free-standing (0001) La$_2$O$_3$ slab (hexagonal, P-3m1) comprising 4 cation layers, indexed on a 3.9 × 3.9 × 6.1 Å cell, 2×2 cell, with 1 H2O taken up on each face per 53 Å² cell by HSE06 on r²SCAN+rVV10 geometries (remark: not checked against measurements; it may have no barrier to the lower form; sensitive to the arrangement of H; only metastable; the k-mesh can miss a band edge) -> mean IE of the two faces 5.67 eV, mean of the top- and bottom-surface EAs 1.08 eV, calculated E$_g$ (counting any surface states) 4.59 eV
N vacancy decorated with 2 H atoms in the interfacial region of Al$_2$O$_3$ on GaN(0001), 4.1 Å into the GaN from interface 1, the Ga face, (0001), of GaN against Al2O3 by hybrid DFT (HSE06) (remark: one site in one model) -> total spin magnetisation in charge state +2 1 Bohr magnetons, largest atomic Hirshfeld spin population, on Ga, charge state +2 0.28 Bohr magnetons
4H-silicon carbide (P6$_3$mc, #186), Si-site Al adjacent to a C vacancy, 4H polytype, charge -2, Cs symmetry, local vibrational mode: the 3rd highest of 3, mostly of atoms other than the defect's Al, in a phonon gap by RPBE at r²SCAN's lattice (remark: its lab check passed, but had no case like this) -> harmonic frequency ω 660 cm^-1
otherwise clean Si$_{0.5}$Ge$_{0.5}$(001)-2×1 with its in-plane lattice constant fixed to that of Si (strain −2.0%), reaction GaCH3* → Ga* + CH3* (decomposition of an adsorbed fragment; the group's CH3 moves to a surface Ge atom that is two bonds from its site) bridging the two atoms of one dimer (Si and Si), 2.36 nm² cell by transition-state theory on RPBE//r²SCAN+rVV10 (remark: r2SCAN+rVV10 missed its lab check on barriers; one random arrangement of the alloy; the surface rearranged as it relaxed) -> log10(k/s⁻¹) from the start of the reaction path at 400 °C 5.0, log10(k/s⁻¹) from the start of the reaction path at 600 °C 6.7, log10(k/s⁻¹) from the start of the reaction path at 800 °C 7.8, log10(k/s⁻¹) from the start of the reaction path at 1000 °C 8.5
GaN (gallium nitride), Ga-site Li adjacent to a Be interstitial, charge +1, spin 1/2, about Cs symmetry, nucleus: Ga with 4 N at 1.93 to 1.95 Å, 1.95 Å from the atom with the most spin, mean of 2 alike by DD-PBE0 on HSE06 geometries -> e²qQ/h for ⁶⁹Ga 14.6 MHz, net spin within the atom's Voronoi cell -0.007 electrons
m-hafnium oxide, Hf-site Rh, charge +1, spin 1, about C1 symmetry, nucleus: O with 1 Rh at 2.09 Å and 3 Hf at 2.17 to 2.30 Å, 2.09 Å from the atom with the most spin by r²SCAN on HSE06 geometries (remark: in a test radical the isotropic part was over 25% off the all-electron value) -> isotropic hyperfine parameter a for ¹⁷O -3.10 MHz, ¹⁷O dipolar hyperfine coupling T (A∥ = a$_{iso}$ + 2T) -2.77 MHz
amorphous InGaZnO4 of low density (5.24 g/cm³), O atom (neighbours Ga at 1.82 Å (which has 4 O), Ga at 1.91 Å (4 O), Ga at 1.92 Å (4 O); 1.84 Å from the defect) at an O vacancy (charge +2; the missing O was bonded to 1 In and 2 Ga; nearest metals Ga at 1.9 Å, Ga at 2.2 Å, In at 2.7 Å, Ga at 3.2 Å and Zn at 3.5 Å), 1 eV broadening, energy scale calibrated to ZnO's measured peak by r²SCAN with a full core hole (remark: not checked against measurements; a learned potential made the glass) -> O K-edge XAS peak cross-section (1st of 4 peaks) 0.89 Mb, O K-edge XANES peak height (absolute cross section, 2nd of 4 peaks) 0.80 Mb, O K-edge NEXAFS cross section at the 3rd of 4 maxima 0.88 Mb, O K-edge absorption cross section at the 4th of 4 peaks 0.63 Mb
Cl on O's site in amorphous In-Ga-Zn oxide (In:Ga:Zn = 4:2:3) by hybrid DFT (HSE06) (remark: a learned potential made the glass; not checked against measurements) -> standard deviation σ of the site-resolved reaction energies for filling oxygen vacancies of charge +2 from ½Cl$_2$ to give defects of charge +1 with the Fermi level at the bottom of the conduction band 0.51 eV
bare InAs(111)B-(2×2), reaction InCH3(g) → InCH3* (adsorption of a growth species), 1.92 nm² cell by HSE06-D3(BJ)//r²SCAN+rVV10 (remark: not checked against measurements; includes a rearrangement of the surface) -> adsorption energy E$_{ads}$ (negative if bound) -1.81 eV
the reaction Si3H8* + F* → SiH3SiH2SiH2* + HF* on Si-terminated IrSi(011) (axes b < a < c) precovered with 5.1 F per nm², 1.57 nm² cell by r²SCAN+rVV10//rev-vdW-DF2 (remark: the same calculation in rev-vdW-DF2 missed its lab check on clean surfaces' barriers; the barrier may be too high, as the path starts above the reactants' lowest state; the layer rearranges into a higher form than its reference, and a lower one may exist; only an estimate, as no saddle converged; further bonds break past the saddle) -> reverse barrier referenced to the products adsorbed separately 1.93 eV
CCCHCO adsorbed on Rh(100) by rev-vdW-DF2 (remark: this method missed its lab check) -> formation energy (gas-phase references: CH$_4$, H$_2$O, H$_2$) 4.79 eV
scission of the Si-N bond of Si(OH)$_3$-NHSiF$_3$ (a Si3N4 model cluster) by OH⁻ in aqueous solution, 3 further explicit waters, etchant at 1 mol/L, associative path by LC-ωPBE-D3(BJ)/SMD//B3LYP-D4 (remark: this method missed its lab check) -> G$_{rel}$ of the reactant complex (RC) at 25 °C, with the infinitely separated reactants set to zero -17.9 kJ/mol, G(TS1) − G(separated reactants) for Si–O bond formation with H transfer at 25 °C 44.5 kJ/mol, ΔG(separated reactants → intermediate adduct) at 25 °C 8.7 kJ/mol, Gibbs energy ΔG of the post-reactive complex relative to the reactants at infinite separation (25 °C) -30.8 kJ/mol